First-principles data

With DFT-HSE06, we obtain for zinc-site rhenium (Re_Zn) in ZnO (charge +2, spin 3/2, about Cs symmetry, nucleus: Zn with 4 O at 1.94 to 1.99 Å, 3.55 Å from the atom with the most spin, mean of 2 alike) a ⁶⁷Zn quadrupolar coupling constant CQ of 13.6 MHz, an asymmetry parameter of the electric-field-gradient (EFG) tensor of 0.04, an integrated spin magnetization in the atom's Voronoi volume of 0.014 electrons, a s-orbital spin population in the atom's PAW sphere of 0.005 electrons, a Np↑ − Np↓ in the atom's PAW sphere of 0.005 electrons and an integrated d spin density inside the atomic PAW sphere of 0.003 electrons.
With r2SCAN with HSE06 band edges, we obtain for zirconium-site sodium (Na_Zr) in ZrSiO4 in No. 141 a maximum stable charge state of 1 e and a lowest stable charge state of -3 e.